A thin (100)-oriented layer of Sr2Ni3 (approx. thickness 8 Å, Ba instead of the outermost Sr) was studied in PBEsol, where its mean nearest-neighbor separation equals 2.571 angstrom, its separation of the outermost nuclei along the surface normal equals 7.430 angstrom and its substituent–host nearest-neighbor distance in the film equals 3.001 angstrom.

The (110) surface of TiNb2Mo (F-43m) (6.8-Å-thick slab) was studied in r²SCAN, where its mean nearest-neighbor separation equals 2.727 angstrom, its geometric slab thickness excluding atomic radii equals 4.667 angstrom and its smallest interatomic separation equals 2.694 angstrom.

Within r²SCAN, the (110) surface of Rh8Al (I4/mmm) (22.7-Å-thick slab) is found to have a mean nearest-neighbor separation of 2.651 angstrom, a geometric slab thickness excluding atomic radii of 20.73 angstrom and a smallest interatomic separation of 2.599 angstrom.

Within r²SCAN, the (110) surface of ScAuCuGa (F-43m) (11.2-Å-thick slab) is found to have a mean nearest-neighbor separation of 2.640 angstrom, a geometric slab thickness excluding atomic radii of 9.966 angstrom and a smallest interatomic separation of 2.500 angstrom.